DFT results

Si(100)-(2×1), with one Cl on each dimer atom, recoil ejection of Cl from the surface, kick 50° from the outward normal at a random open azimuth to the Cl atom, which has 1 Cl-Si bond to the surface and is outermost, 1.18 nm² cell at 0 K, one trajectory after a recoil of 5.899 eV; r2SCAN molecular dynamics; ΔE<sub>pot</sub> at 16.68 fs 1.75 eV; ΔE<sub>pot</sub> at 39.2 fs 3.73 eV; ΔE<sub>pot</sub> at 68.08 fs 4.31 eV; ΔE<sub>pot</sub> at 99.98 fs 4.34 eV; ΔE<sub>pot</sub> at 129.4 fs 4.32 eV; ΔE<sub>pot</sub> at 162.96 fs 4.32 eV
uncovered W(100) substrate, one impact of a neutral 8 eV He atom, incident along the normal, on a line that passes 1.87 Å from W at the top and 1.94 Å from W at the top, slab at 0 K, depths below the host's highest atom, negative above it; r2SCAN molecular dynamics (remark: one trajectory, not a mean); ΔE<sub>pot</sub> at 88.5 fs 0.41 eV
β-Si3N4(0001) with 6.0 OH and 6.0 NH per nm², recoil ejection of Si(OH) from the surface, kick along the outward normal to the group Si(OH) as a whole, which has 3 Si-N bonds to the surface and whose Si lies 1.31 Å below the highest atom, 1.50 nm² cell at 0 K, one trajectory after a recoil of 22.09 eV; r2SCAN molecular dynamics; ΔE<sub>pot</sub> at 5.58 fs 2.30 eV; ΔE<sub>pot</sub> at 11.2 fs 5.81 eV; ΔE<sub>pot</sub> at 17.85 fs 9.29 eV; ΔE<sub>pot</sub> at 26.11 fs 11.92 eV; ΔE<sub>pot</sub> at 35.83 fs 13.96 eV; ΔE<sub>pot</sub> at 47.36 fs 14.94 eV
bare amorphous HfO2, recoil ejection of O from the surface, kick along the outward normal to the O atom, which has 2 O-Hf bonds to the surface and is outermost, 1.19 nm² cell at 0 K, one trajectory after a recoil of 10.46 eV; r2SCAN molecular dynamics (remark: a learned potential made the glass); ΔE<sub>pot</sub> at 63.8 fs 9.31 eV
a-SiO<sub>2</sub> surface model carrying 1.4 free OH per square nanometre, one impact of a neutral 50 eV Ar atom, incident at 30° from the normal, on a line that passes 1.84 Å from O 1.0 Å below the top and 1.53 Å from O 2.8 Å below the top, slab at 0 K, depths below the host's highest atom, negative above it; r2SCAN molecular dynamics (remark: one trajectory, not a mean; a learned potential made the glass); ΔE<sub>pot</sub> at 26.4 fs 2.59 eV; ΔE<sub>pot</sub> at 30.8 fs 3.22 eV; ΔE<sub>pot</sub> at 48.3 fs 4.68 eV; ΔE<sub>pot</sub> at 69.2 fs 12.33 eV; ΔE<sub>pot</sub> at 80.6 fs 20.24 eV; ΔE<sub>pot</sub> at 93.1 fs 17.77 eV
graphite(0001), one impact of a neutral 36 eV Ar atom, incident along the normal, aimed at a point 0.1 Å from the highest C atom, on a line that passes 0.10 Å from C at the top and 1.36 Å from C at the top, slab at 0 K, depths below the host's highest atom, negative above it; r2SCAN molecular dynamics (remark: one trajectory, not a mean); ΔE<sub>pot</sub> at 64.4 fs 18.21 eV; ΔE<sub>pot</sub> at 77.8 fs 15.82 eV; ΔE<sub>pot</sub> at 88.6 fs 13.42 eV; ΔE<sub>pot</sub> at 99.2 fs 17.08 eV; ΔE<sub>pot</sub> at 139.9 fs 12.10 eV
bare Cu(110), recoil ejection of Cu from the surface, kick along the outward normal to the Cu atom, which has 7 Cu-Cu bonds to the surface and is outermost, 0.72 nm² cell at 0 K, one trajectory after a recoil of 4.723 eV; r2SCAN molecular dynamics; ΔE<sub>pot</sub> at 154.33 fs 4.23 eV
uncovered Pt(111) substrate, one impact of a neutral 6.8 eV Xe atom, incident at 30° from the normal, on a line that passes 0.53 Å from Pt at the top and 0.58 Å from Pt 2.3 Å below the top, slab at 0 K, depths below the host's highest atom, negative above it; r2SCAN molecular dynamics (remark: one trajectory, not a mean); ΔE<sub>pot</sub> at 364.2 fs 1.30 eV